| compound | symmetry | case | functional | remark | result |
|---|---|---|---|---|---|
| VW$_{5}$Mo$_{6}$(001) surface | Immm, no. 71 | film 6.6 angstroms in thickness | PBEsol | - | density of states within about 0.2 eV of the Fermi level 0.948 states/eV per atom |
| LiCrCoIO$_{6}$ | R3, no. 146 | - | RPA@r2SCAN | doubtful: it includes the strain energy of another functional's geometry | energy of mixing from LiCo2IO6 and LiCr2IO6 in the R3 structure 25.42 meV/atom |
| MgPdAu$_{6}$ | I4/mmm, no. 139 | - | r²SCAN | - | calculated band gap 0.00 eV |
| Pt$_{5}$AlSn | P4/mmm, no. 123 | neutral tin-on-platinum antisite defect (SnPt) (11-fold site), supercell size: 28 atoms, reference: pure elements | rSCAN | doubtful: it includes the strain energy of another functional's geometry | defect formation energy 0.01 eV |
| thortveitite-type Sc2Ge2O7 | C2/m | P substituting for O (site 2 of 3), 1 in 21 | r2SCAN+rVV10 | - | net spin moment of the cell 1 μB; largest spin moment on one atom 0.387 μB |
| Ru$_{4}$RhAl$_{5}$ | - | (110)-oriented film, approximately 9 Å thick, {310} in cubic notation | HSE12s+SOC | - | density of states within about 0.2 eV of the Fermi level 0.442 states/eV per atom |
| Ni$_{3}$InBi(11$\bar{2}$0) surface | P$\bar{6}$m2, no. 187 | film 6.4 angstroms in thickness | PET-OMat-S (machine-learned potential) | - | surface energy 0.80 J/m2 |
| CdSn$_{2}$I$_{6}$ | C2/m, no. 12 | isolated sheet, 1-layer | r2SCAN+D3(BJ) | - | cleavage energy 0.18 J/m2 |
| CaV$_{2}$O$_{6}$ | C2/m, no. 12 | selenium replacing oxygen (Se$_\text{O}$) (site 1 of 3), site fraction 1/36 | r²SCAN | - | substitution energy 3.25 eV |
| Ba$_{3}$Pd$_{2}$Ge$_{4}$ | C2/m, no. 12 | - | r²SCAN | - | energy of formation -0.73 eV/atom |
| TaVGe | Pnma, no. 62 | - | AM05 | - | density of states within about 0.4 eV of the Fermi level 0.484 states/eV per atom |
| CaNbRh$_{2}$ | - | (110)-oriented film, thickness t ≈ 9 Å (ordered-cell indices) | rev-vdW-DF2 | - | work function 3.70 eV |